Simulation summary

Crystal & Space group & Theory & Remark & Result \\
\hline
KCuNiSe$_3$ & P2$_1$/m, #11 & DFT (r2SCAN) & - & volume 22.2 Å³ per atom \\
YHfNi$_2$Al$_4$ & Amm2, #38 & DFT (r2SCAN) & - & elastic constant (C44) 76.7 GPa; elastic constant (C55) 84.1 GPa; elastic constant (C66) 127 GPa \\
LaRhIrSnP & P4/nmm & DFT (r2SCAN) & - & electrons per atom (filled shells, P 3p) 3.5; band centre from the Fermi level (filled shells, P 3p) -4.04 eV \\
Sr$_2$RhPuO$_6$ & P2$_1$/c, #14 & r2SCAN+U & - & magnetisation 0.26 T \\
Ca$_2$Ag$_4$Al$_3$ & Cmce, #64 & DFT (r2SCAN) & - & absorption of a small sphere in water (400 to 700 nm) 23 μm²/μm³; absorption of a small sphere in water (700 to 1350 nm) 3.3 μm²/μm³ \\
YSc$_4$Si$_4$ & P2$_1$2$_1$2$_1$, #19 & DFT (r2SCAN) & - & site moments (Y) 0.08 μB \\
Sr$_2$ZnO$_2$IBr & I4mm, #107 & r2SCAN+rVV10 & - & electron mass (in the ab plane) 0.35 m_e; electron mass (along c) 0.66 m_e \\
MgPt6Ge & P4/mmm & DFT (r2SCAN) & - & permittivity at 633 nm (ε1) 5.2; permittivity at 633 nm (ε2) 36 \\
KCdCrF$_6$ & P-31c, #163 & r2SCAN+U & - & formation energy -2.89 eV per atom \\
LaRhPt2 & R-3m & DFT (r2SCAN) & - & absorption of a small sphere in water (400 to 700 nm) 13 μm²/μm³; absorption of a small sphere in water (700 to 1350 nm) 3.6 μm²/μm³ \\
C20H40Cl2CoN8O6 & P-1 & r2SCAN+rVV10 & - & quadrupole coupling size (Cl) 2.58 MHz; highest NQR line (Cl) 1.37 MHz \\
NaMnAs$_2$O$_7$ & C2, #5 & r2SCAN+U & - & elastic constant (C46) -18.8 GPa \\
SrTmSi4N7 & P63mc & DFT (r2SCAN) & 4f levels left out & computed least direct gap 3.71 eV \\
C$_{16}$H$_{12}$N$_2$S$_2$ & P2$_1$/m, #11 & r2SCAN+rVV10 & - & volume 9.7 Å³ per atom \\
BaAuCmSe3 & Cmcm & r2SCAN+rVV10 & - & formation energy -1.70 eV per atom \\
Sr4Ag3Zn & Pmm2 & DFT (r2SCAN) & - & unscreened plasma energy of free electrons 3.65 eV; least unscreened plasma energy over polarisations 3.00 eV; lowest plasmon 4.30 eV; width of clear window above plasmon 0.00 eV; plasmonic quality −ε1/ε2 at 633 nm 0.85; sunlight absorbed by an opaque piece 31 % \\
MgSc2Zr3N6 & C2/m & DFT (r2SCAN) & - & elastic constant (C46) 7.4 GPa \\
Ag$_2$InBSe$_4$ & I-4, #82 & r2SCAN shifted to the HSE06 gap & - & refractive index at long wavelengths 2.75; electronic permittivity 7.59; refractive index at 589 nm 3.12; birefringence at long wavelengths 0.025; birefringence at 589 nm 0.054; onset of direct absorption at 1 per μm 1.74 eV \\
La$_3$Au$_4$In$_4$ & Immm, #71 & DFT (r2SCAN) & - & electrons per atom (filled shells, In 5s) 1.2; band centre from the Fermi level (filled shells, In 5s) -5.85 eV; electrons per atom (filled shells, In 5p) 2.2; band centre from the Fermi level (filled shells, In 5p) -2.91 eV \\
I₁₂La₆NaOs & R3̄ & r2SCAN+rVV10 & - & energy above hull 0.0 meV/atom; cohesive energy 4.18 eV/atom; density 5.16 g/cm³; formation energy with spin-orbit coupling -1.534 eV/atom \\
MgRh5Al6 & Immm & DFT (r2SCAN) & - & interband ε2 (3 eV) 8.4; interband ε2 (5 eV) 6.8 \\
Rb$_2$Co$_2$PaO$_6$ & Cm, #8 & r2SCAN+U & - & formation energy -2.19 eV per atom \\
FrRhF$_4$ & C2/c, #15 & DFT (r2SCAN) & - & electrons per atom (filled shells, Rh 4d) 7.0; band centre from the valence band top (filled shells, Rh 4d) -2.11 eV; electrons per atom (filled shells, F 2p) 5.6; band centre from the valence band top (filled shells, F 2p) -4.32 eV \\
CsLaSiSe4 & P21 & r2SCAN+rVV10 & - & electron density of states mass 2.3 m_e; effective density of conduction states at 300 K 8.8e+19 per cm³; distance to the next conduction band 0.25 eV; hole mass 0.86 m_e; hole density of states mass 2.3 m_e; effective density of valence states at 300 K 9e+19 per cm³ \\
Fe$_2$P$_2$O$_7$ & C2/m, #12 & r2SCAN+U shifted to the HSE06 gap & - & refractive index at long wavelengths 1.73; electronic permittivity 2.98; refractive index at 589 nm 1.74; birefringence at long wavelengths 0.025; birefringence at 589 nm 0.028; Abbe number 57 \\
AgAu$_{15}$In$_4$ & P4/mmm, #123 & DFT (r2SCAN) & - & interband ε2 (3 eV) 6.6; interband ε2 (5 eV) 4.8 \\
Ba$_2$SnBi$_3$ & Pnma, #62 & r2SCAN+rVV10 & - & nearest neighbours (Sn–Bi) 3.00 Å; nearest neighbours (Bi–Bi) 3.18 Å; nearest neighbours (Ba–Bi) 3.58 Å \\
MgPd$_4$Ag$_3$ & I4/mmm, #139 & DFT (r2SCAN) & - & formation energy -0.25 eV per atom \\
Sc$_2$O$_3$ & R-3c, #167 & DFT (r2SCAN) & - & nearest neighbours (Sc–O) 2.06 Å \\
CsRbSnTeS2 & C2/m & r2SCAN+rVV10 & - & mean Bader charge (Cs) 0.81 e; mean Bader charge (Rb) 0.81 e; mean Bader charge (Sn) 1.33 e; mean Bader charge (Te) -0.82 e; mean Bader charge (S) -1.06 e \\
Hf3TiC2As2 & P3m1 & DFT (r2SCAN) & - & band centre from the Fermi level (filled shells, As 4s) -11.22 eV; electrons per atom (filled shells, As 4p) 3.8; band centre from the Fermi level (filled shells, As 4p) -3.20 eV \\
Y2Pd4ZnGa3 & P-4m2 & DFT (r2SCAN) & - & volume 18.2 Å³ per atom \\